Q: What does LDA give for Al1 N2 Y1 [P3m1]?
A: The computed electronic band gap is 1.88 eV.